Calculated properties

Task: estimate the r²SCAN result for Ti₄NiIr₃ [I4/mmm].
Answer: worst-axis ρ_0λ 10.9 ×10⁻¹⁶ Ω m²

Q: What does r²SCAN give for Ca2LaPt [Cmcm]?
A: The worst-axis ρ_0λ is 36.6 ×10⁻¹⁶ Ω m² and the transport spin polarization is -2 %.

Q: What does r²SCAN give for Sc3NbRu4 [I4/mmm]?
A: The worst-axis ρ_0λ is 13.3 ×10⁻¹⁶ Ω m².

Task: estimate the r2SCAN+rVV10 result for BaGaSbF [P4/nmm].
Answer: worst-axis ρ_0λ 186 ×10⁻¹⁶ Ω m²

Q: What does r²SCAN give for Mg3Ru2CuSn3 [P-62m]?
A: The worst-axis ρ_0λ is 21.0 ×10⁻¹⁶ Ω m².

Q: What does r²SCAN give for Sc3AuAl2 [P4/mmm]?
A: The worst-axis ρ_0λ is 29.4 ×10⁻¹⁶ Ω m².

Q: What does r²SCAN give for Ca₂NiRh₃Ga₄ [P-4m2]?
A: The worst-axis ρ_0λ is 25.2 ×10⁻¹⁶ Ω m².

Q: What does r²SCAN give for Mn₂Pd₈In [C2/m]?
A: The worst-axis ρ_0λ is 25.2 ×10⁻¹⁶ Ω m².

Task: estimate the r²SCAN result for La₃NiPt [C2/m].
Answer: worst-axis ρ_0λ 29.5 ×10⁻¹⁶ Ω m² and transport spin polarization 5 %

Task: estimate the r²SCAN result for Ba₄PtAg₂ [C2/m].
Answer: worst-axis ρ_0λ 51.1 ×10⁻¹⁶ Ω m²

Q: What does r²SCAN give for Y₂MgSn₂ [P4/mbm]?
A: The worst-axis ρ_0λ is 41.3 ×10⁻¹⁶ Ω m².

Task: estimate the r²SCAN result for MgCuGa [Imma].
Answer: worst-axis ρ_0λ 15.9 ×10⁻¹⁶ Ω m²

Q: What does r²SCAN give for NdFe₁₂B₆ [R-3m]?
A: The worst-axis ρ_0λ is 18.2 ×10⁻¹⁶ Ω m² and the transport spin polarization is 61 %.

Task: estimate the r²SCAN result for GdPa₂O₆ [Immm].
Answer: worst-axis ρ_0λ 100 ×10⁻¹⁶ Ω m² and transport spin polarization -100 %

Q: What does r²SCAN give for AgGa₄Al₇ [P-3m1]?
A: The worst-axis ρ_0λ is 8.74 ×10⁻¹⁶ Ω m².

Task: estimate the r²SCAN result for Sc2TiNiCu2Al3 [Amm2].
Answer: worst-axis ρ_0λ 78.5 ×10⁻¹⁶ Ω m²

Task: estimate the r²SCAN result for ordered LaPd₃As₀.₅P₀.₅ [Pmmn].
Answer: worst-axis ρ_0λ 25.1 ×10⁻¹⁶ Ω m²

Q: What does r²SCAN give for YFeBC [P4/nmm]?
A: The worst-axis ρ_0λ is 21.5 ×10⁻¹⁶ Ω m² and the transport spin polarization is 18 %.

Q: What does r²SCAN give for HfVAl [Cmcm]?
A: The worst-axis ρ_0λ is 40.9 ×10⁻¹⁶ Ω m².

Task: estimate the r²SCAN result for Ba₁₂RhAu₆ [R-3].
Answer: worst-axis ρ_0λ 66.7 ×10⁻¹⁶ Ω m²

Q: What does r²SCAN give for Sr₆Ga₅ [Immm]?
A: The worst-axis ρ_0λ is 62.9 ×10⁻¹⁶ Ω m² and the transport spin polarization is -59 %.

Q: What does r²SCAN give for LaHfPd2 [P4/mmm]?
A: The worst-axis ρ_0λ is 17.7 ×10⁻¹⁶ Ω m².

Task: estimate the r²SCAN result for Y2Pd2Sn [Immm].
Answer: worst-axis ρ_0λ 45.0 ×10⁻¹⁶ Ω m²

Task: estimate the r²SCAN result for TiAgAl [Imma].
Answer: worst-axis ρ_0λ 17.6 ×10⁻¹⁶ Ω m² and transport spin polarization -4 %